First-principles data

tetragonal TaZrC2 (110) (P4/mmm), 6.9 Å thick film by PET-OMAD-S (machine-learned potential) => surface energy per unit area 1.7 J m-2
dhcp elemental silver (0001), 16.3 Å thick film by DFT-PBEsol => surface energy per unit area 1.0 J m-2; vs experiment: Ag (Fm-3m): mean surface energy 1.14 J/m²
Zr2CAl MAX phase (10-10) (P6_3/mmc), 5.7 Å thick film by DFT-PBE (remark: doubtful: it includes the strain energy of another functional's geometry) => surface energy per unit area 2.2 J m-2
rocksalt calcium monoselenide (001) (Fm-3m), 11.9 Å thick film by SevenNet-l3i5 (machine-learned potential) => surface energy per unit area 0.3 J m-2
tetragonal PbBe2LiGe (100) (P4/nmm), 5.9 Å thick film by DFT-PBE => surface energy per unit area 0.5 J m-2
B2 RuZr (110), 4.6 Å thick film by DFT-PBE (remark: doubtful: it includes the strain energy of another functional's geometry) => surface energy per unit area 1.9 J m-2
hexagonal SnNaP (11-20) (P6_3mc), 3.9 Å thick film by TPSS (remark: doubtful: it includes the strain energy of another functional's geometry) => surface energy per unit area 0.5 J m-2
monoclinic TiSiGe (001) (P2/c), 8.4 Å thick film by DFT-PBEsol => surface energy per unit area 2.1 J m-2
trigonal AlGaNP (11-20) (P3m1), 7.0 Å thick film by WC (remark: doubtful: it includes the strain energy of another functional's geometry) => surface energy per unit area 0.6 J m-2
monoclinic InAl3AsBi3 (010) (Cm), 11.1 Å thick film by PET-OMAD-S (machine-learned potential) => surface energy per unit area 0.4 J m-2
tetragonal ZnNi (110), 9.4 Å thick film by PET-OMat-S (machine-learned potential) => surface energy per unit area 1.6 J m-2
In3Ga2P3As2 (R3m), (11-20) surface, 6.1 Å film by MACE-MPA-0 (machine-learned potential) => surface energy per unit area 0.5 J m-2